Computed values

We ran r2SCAN+rVV10 on TiAl₃(001) on a bcc W(110) substrate and found that its work of separation is 5.41 J/m², its shortest distance across is 2.62 Å and its contact potential is -0.575 eV.